{"formula": "reaction Rh(cod)(Cp)* + O* → Rh(cod)* + cyclo[CH(O)CHCHCHCH]* on Rh(211) precovered with 7.9 O per nm²", "case": "1.78 nm² cell, cod: 1,5-cyclooctadiene", "xc": "harmonic transition-state theory on rev-vdW-DF2", "remark": "this method missed its lab check on clean surfaces' barriers; the surface itself rearranges; the layer rearranges into a higher form than its reference, and a lower one may exist; an adsorbate's ring lies on the surface, and has nearly left its metal; the barrier may be too high, as the path starts above the reactants' lowest state; the barrier may be too low, as DFT didn't follow the whole path; DFT didn't follow the whole path; may be too fast, as any rise to the separated fragments isn't counted", "log10 of the forward rate constant in s⁻¹ at 200 °C, per site at unit coverages": -4.1, "log10 of the forward rate constant in s⁻¹ at 300 °C, per site at unit coverages": -0.9, "log10 of the forward rate constant in s⁻¹ at 400 °C, per site at unit coverages": 1.3}
{"formula": "Hf0.5Zr0.5O2:Ba (Pca2₁, 3.12% cation-site substitution, 1.56% of O sites vacant for charge balance)", "case": "(111) thin film, in-plane biaxial strain 0%, one Zr16Hf15BaO63 quasirandom supercell, homogeneous ferroelectric switching along the Pbcm path in which O²⁻ penetrates the cation planes", "xc": "r2SCAN+rVV10", "remark": "not checked against measurements", "polarisation switching barrier [meV per formula unit]": 143.5, "energy of the polarization-reversed state with respect to the starting state, for a fixed dopant arrangement [meV per formula unit]": 0.7, "Ps = ΔP/2 along the c axis [μC/cm2]": 63.9, "Ps along the film normal [μC/cm2]": 37.2}
{"formula": "amorphous In-Zn mixed oxide with a molar In-to-Zn ratio of 1:1", "case": "In atom (bonded to 5 O; 2.84 Å from the defect) at interstitial H (charge +1; as a hydroxyl; nearest metals In at 2.6 Å, In at 2.7 Å, In at 2.7 Å, In at 2.8 Å and In at 2.9 Å)", "xc": "HSE06 on r2SCAN geometries", "remark": "such values missed their lab check, which had only other elements; a learned potential made the glass", "QCC C_Q for In-115 [MHz]": -252}
{"formula": "monoclinic IGZO", "sg": "P2/m", "case": "gallium vacancy paired with substitutional aluminum on the zinc site, ordered cations, spin moment of 1 μB in the -1 charge state and 0 μB in the -2 charge state", "xc": "HSE06 + one-dimensional multiphonon theory", "remark": "one charge is never the lowest (negative U); the same atoms are lower as another defect; the carrier changes its orbital on the way; from an extrapolated curve; such values missed their lab check badly, and real capture can be far faster", "hole capture cross-section σp at 300 K via direct multiphonon emission, defect charge q = -2 before capture [cm²]": 1.2e-14, "hole capture cross-section σp at 150 K via direct multiphonon emission, defect charge q = -2 before capture [cm²]": 1.6e-14, "hole capture cross-section σp at 450 K via direct multiphonon emission, defect charge q = -2 before capture [cm²]": 1e-14, "hole capture coefficient Cp at 300 K by direct multiphonon capture, initial charge state -2 [cm³/s]": 9.4e-08, "Ea(σp) near 300 K, q = -2 before capture [eV]": -0.01}
{"formula": "otherwise H-covered Si(001)-2×1", "case": "band of the antisymmetric Ge-H stretch of GeH3 bonded to Sn (2 modes per cell) at the reacting site after the step Ge2H6(g) → GeH3* + GeH3* (at the two atoms of one dimer (bare Si and bare Sn)), 2.4 nm² cell", "xc": "rev-vdW-DF2", "remark": "the product may have lower forms", "mean length of the bonds involved in the stretch [Å]": 1.541}
{"formula": "the reaction SiH4* → SiH3* + H* on Ni-terminated δ-Ni2Si(100) (axes b < a < c) precovered with 5.7 CO per nm²", "case": "1.05 nm² cell", "xc": "rev-vdW-DF2", "remark": "not checked against measurements; the layer rearranges into a higher form than its reference, and a lower one may exist; it may split as it lands", "energy change of the surface reaction, each species adsorbed on its own [eV]": 0.04}
{"formula": "germanium-I", "case": "sulfur–vacancy pair, M_tot = 0 μ_B at q = 0, M_tot = 1 μ_B at q = -1", "xc": "HSE06 + one-dimensional multiphonon theory", "remark": "the spin is unsure; depends on the cell's size; from an extrapolated curve; other routes probably dominate; such values missed their lab check badly, and real capture can be far faster", "direct multiphonon-emission cross section for conduction-band electron capture at 300 K, q = 0 [cm²]": 1.5e-20, "direct multiphonon-emission cross section for conduction-band electron capture at 150 K, q = 0 [cm²]": 2.3e-24, "direct multiphonon-emission cross section for conduction-band electron capture at 450 K, q = 0 [cm²]": 6.8e-19, "direct multiphonon rate coefficient for electron capture at T = 300 K into the defect with initial charge q = 0 [cm³/s]": 3.7e-13, "local Arrhenius activation energy of the electron-capture cross-section σn at about 300 K, trap charge 0 before capture [eV]": 0.28}
{"formula": "N2O(ads) → N2(ads) + O(ads) on Mo(110) at a Cl precoverage of 8.9 nm⁻²", "case": "slab area 1.12 × 10⁻¹⁴ cm² per cell", "xc": "harmonic transition-state theory on RPBE//rev-vdW-DF2", "remark": "the barrier may be far too high, as the path may not begin at the reactant's lowest pose; the layer rearranges into a higher form than its reference, and a lower one may exist", "log10 of the probability of reaction per impinging gas molecule at 300 °C, provided the layer does not block it": -12.2}
{"formula": "reaction Ru(C6H6)(chd)* → Ru(C6H6)* + chd* on Al/Ru-terminated RuAl(110)", "case": "chd: 1,3-cyclohexadiene", "xc": "r2SCAN+rVV10//rev-vdW-DF2", "remark": "this method puts whole depositions too far uphill; the slab's lower magnetic state isn't used", "energy change of the surface reaction, each species adsorbed on its own [eV]": -2.59}
{"formula": "isolated Bi adatom at a close-packed step edge of Ag(100)", "xc": "transition-state theory on RPBE with r2SCAN+rVV10's prefactor", "remark": "the same calculation in r2SCAN+rVV10 missed its lab check on barriers", "per-path rate constant for adatom hopping on the terrace at 25 °C [s⁻¹]": 34, "per-path rate constant for adatom hopping on the terrace at 100 °C [s⁻¹]": 4800, "per-path rate constant for adatom hopping on the terrace at 250 °C [s⁻¹]": 1.3e+06, "per-path rate constant for adatom hopping on the terrace at 400 °C [s⁻¹]": 3e+07}
{"formula": "Cl/Si0.5Ge0.5(100)-(2×1) with two Cl per dimer, one on each atom", "case": "Si atom (in C6H16NSi; bonded to 2 H and N, and to Cl of the surface) of reacted SiH3(NiPr2) (split into C6H16ClNSi (with Cl from the slab, with no bond to the surface) and H (on Ge)), adsorption density 0.82 nm⁻²", "xc": "r2SCAN ΔSCF on r2SCAN+rVV10 geometries", "remark": "its lab check passed, but had no case like this; one random arrangement of the alloy; other products may be lower", "Si 2p3/2 binding energy (referenced to the vacuum level of the adsorbate-free surface, calibrated to one measured line) [eV]": 106.38, "XPS chemical shift of Si 2p3/2 from the substrate component [eV]": 1.07, "initial-state contribution to the substrate-referenced silicon 2p3/2 binding-energy shift [eV]": -0.79, "final-state contribution to the Si 2p3/2 core-level shift relative to the substrate peak [eV]": 1.86}
{"formula": "the gas-phase ligand exchange NbBr5 + Al(N(CH3)2)3 → Nb(N(CH3)2)Br4 + Al(N(CH3)2)2Br", "xc": "ωB97M-V//ωB97X-D3(BJ)", "remark": "not checked against measurements", "ΔHTS (298 K, singlet, step 2 of 2, vs. separated reactants) [kJ/mol]": -107.1}